When a Si-for-B substitution paired with a Si-for-B substitution in h-BN (at the measured lattice, charge +1, spin 1/2, about C1 symmetry, nucleus: N with 2 B at 1.43 Å and 1 Si at 1.69 Å, 1.69 Å from the atom with the most spin) is calculated with r²SCAN on HSE06 geometries, the quadrupole coupling eQVzz/h of ¹⁴N is -1.18 MHz and the net spin on the atom (in its Voronoi cell) is 0.057 electrons.
We ran G0W0@ωB97X-D3(BJ)//ωB97X-D3(BJ) on gaseous GaCl3(thf) (name: trichloro(tetrahydrofuran)gallium) (remark: not checked against measurements) and found that its binding energy of occupied level 2 (counted from the highest, with levels of like energy grouped) is 11.4 eV, its binding energy of occupied level 3 (counted from the highest, with levels of like energy grouped) is 11.7 eV, its binding energy of occupied level 4 (counted from the highest, with levels of like energy grouped) is 12.0 eV, its binding energy of occupied level 5 (counted from the highest, with levels of like energy grouped) is 12.8 eV, its binding energy of occupied level 6 (counted from the highest, with levels of like energy grouped) is 13.4 eV and its binding energy of occupied level 7 (counted from the highest, with levels of like energy grouped) is 13.5 eV.
When a Ga atom (bonded to 4 O; 3.91 Å from the defect) (the lower in shift of 2 such) at interstitial H (charge -1; as H on metal; nearest metals Ga at 1.6 Å, Ga at 1.7 Å, Ga at 2.8 Å, Ga at 3.0 Å and Ga at 3.1 Å) in amorphous Ga-Zn oxide (Ga:Zn = 5:1) is calculated with DFT-r2SCAN (remark: not checked against measurements; a learned potential made the glass; usually not the lowest form at this charge; without the cell's charged background, about 0.2 eV higher per unit of positive charge; with the core hole its sign may differ), the initial-state Ga 1s binding-energy shift (relative to its element's mean in the defect-free film) is -0.04 eV and the initial-state Ga 1s binding-energy shift (relative to the same atom without the defect) is -0.24 eV.
We ran optB88-vdW//rev-vdW-DF2 on the reaction Ru(C6H6)(chd)* → Ru(chd)* + C6H6* on Al-terminated RuAl(100) precovered with 1.2 chd per nm² (1.61 nm² cell, chd: 1,3-cyclohexadiene) (remark: the same calculation in rev-vdW-DF2 missed its lab check on clean surfaces' barriers; DFT didn't follow the whole path) and found that its activation barrier from the adsorbed reactant is 1.23 eV and its energy of the transition state relative to the gas-phase reactant is 0.28 eV.
When a Zn atom (bonded to 4 O; 2.27 Å from the defect) at interstitial H (charge -1; as a hydroxyl; nearest metals Zn at 2.3 Å, Zn at 2.4 Å, Ga at 2.6 Å, Zn at 2.6 Å and In at 3.0 Å) in amorphous oxide with a metal composition of In:Ga:Zn = 1:3:6 is calculated with LAK on r²SCAN geometries (remark: such values missed their lab check; a learned potential made the glass; metals trap two of the electrons, and in HSE06 such forms are almost never as stable as charge +1; includes a lasting rearrangement of the glass), the quadrupole coupling C_Q of ⁶⁷Zn is -27.4 MHz.
We ran PBEsol on HSE06 geometries on a F-for-O substitution paired with a N-for-O substitution in baddeleyite (ZrO2) (charge -1, spin 1/2, on the O site with 4 Zr at a mean 2.21 Å and the O site with 3 Zr at a mean 2.09 Å, about C1 symmetry, nucleus: O with 4 Zr at 2.14 to 2.30 Å, 2.14 Å from the atom with the most spin) and found that its isotropic ¹⁷O hyperfine coupling a is 1.59 MHz, its axial ¹⁷O hyperfine coupling b (A∥ = a + 2b) is -5.34 MHz, its quadrupole coupling eQVzz/h of ¹⁷O is 0.29 MHz and its net spin on the atom (in its Voronoi cell) is 0.065 electrons.
When H interstitial in the interfacial region of Al2O3 on As-terminated (001) GaAs (1.0 Å inside GaAs from interface 2 between its bottom As-terminated (001) surface and Al2O3, bound to 1 As in the +1 charge state and 1 As in the -1 state) is calculated with TASK (remark: one site in one model; a metastable level in HSE06; the same calculation in HSE06 missed its lab check), the transition level above valence band of GaAs (+1/0) is 0.83 eV and the transition level above valence band of GaAs (0/-1) is 0.37 eV.
When an F atom (bonded to Si of the surface; one of 3 alike) of reacted ClF3 (split into Cl (on N) and 3 × F (on Si)) on clean β-Si3N4(0001) surface (adsorption density 0.67 nm⁻²) is calculated with r²SCAN+rVV10 (remark: the surface is metastable, as it has a lower form; other products may be lower), the bond length F-Si (to the surface) is 1.57 Å and the height above the adsorbate-free surface's top heavy atom is 1.0 Å.
When the step in which adsorbed CH2CCH and adsorbed O react to give adsorbed CHCCH and adsorbed OH on Rh(100) is calculated with optB88-vdW//rev-vdW-DF2 (remark: not checked against measurements), the reaction energy (each species adsorbed separately) is 0.23 eV.
We ran BEEF-vdW on rev-vdW-DF2 geometries on an ordered monolayer of the amine C4H11N (R-NH2 → RNH2*, R = butyl) on bare rutile SnO2(110) (remark: not checked against measurements; sensitive to the slab's thickness; a small difference, which magnifies errors) and found that its reaction energy per added molecule (on going from 2.33 to 3.11 per nm², negative if favourable) is -1.1 eV.
We ran PBEsol on HSE06 geometries on a Ti-for-Hf substitution paired with H at an interstitial site in hafnon (HfSiO4) (charge 0, spin 1/2, about C1 symmetry, nucleus: O with 1 Si at 1.62 Å, 1 Ti at 2.14 Å and 1 Hf at 2.23 Å, 2.14 Å from the atom with the most spin) and found that its isotropic ¹⁷O hyperfine coupling a is 5.54 MHz, its axial ¹⁷O hyperfine coupling b (A∥ = a + 2b) is -1.85 MHz and its net spin on the atom (in its Voronoi cell) is 0.018 electrons.
When an Al-for-La substitution in hexagonal La2O3 (P-3m1) (at the chemical-potential limit giving the lowest formation energy, Δμ(Al) = -7.22 eV, Δμ(La) = -7.53 eV (elemental references)) is calculated with r²SCAN with HSE06 band edges (remark: not checked against measurements), the formation energy with Fermi level at valence band top (charge +2) is -0.30 eV, the formation energy with Fermi level at valence band top (charge 0) is 1.63 eV, the formation energy with Fermi level at valence band top (charge -1) is 6.36 eV, the formation energy with Fermi level at valence band top (charge -2) is 11.93 eV and the formation energy with Fermi level in mid gap is 1.63 eV.
We ran rev-vdW-DF2 on the conversion of 5 gaseous Ti(N(CH3)2)4 and 9 gaseous SiH2I2 into solid Ti5Si3, 6 gaseous SiHI3, 20 gaseous CH3NCH2 and 16 gaseous H2 (remark: this method missed its lab check, putting depositions too far uphill) and found that its electronic reaction energy is 26.21 eV, its reaction free energy with each gas at 1 bar (200 °C) is 4.73 eV, its reaction free energy with each gas at 1 bar (300 °C) is 0.99 eV and its reaction free energy with each gas at 1 bar (400 °C) is -2.79 eV.
We ran LC-ωPBE-D3(BJ)/SMD//B3LYP-D4 on the aqueous cleavage of the Si-O bond of Si(OH)3-OSi(OH)2F (a cluster model of SiO2) by F⁻ (3 further explicit waters, etchant at 1 mol/L, associative path) (remark: this method missed its lab check) and found that its Gibbs energy barrier at 25 °C (largest rise from the reactants or any minimum reached first) is 53.2 kJ/mol and its log10 of the Eyring rate per bond in s⁻¹ (25 °C, 1 mol/L of etchant) is 3.5.
We ran HSE06 (relaxed in HSE06) + transition-state theory with r²SCAN prefactors on interstitial H in amorphous In2O3 (in cells of 150 atoms) (realization no. 1 of the 150-atom cell) (remark: a learned potential made the glass; the activation energy is too high, to judge by measurements on In-Ga-Zn oxides) and found that its activation energy of the defect's diffusivity (charge +1, 100 to 400 °C) is 1.20 eV and its log10 of the diffusivity's Arrhenius prefactor in cm²/s (charge +1, 100 to 400 °C) is -1.3.
We ran HISS on a N-for-O substitution in HfZrO4 (Pc) (O site, 2 Hf + 1 Zr neighbours at a mean 2.11 Å, net moment 0 μB at charge +1 and 1 μB at charge 0) (remark: a lower electronic state was found; one charge is never the lowest (negative U); such values missed their lab check) and found that its relaxation energy (charge +1, from the geometry of charge 0) is 2.46 eV.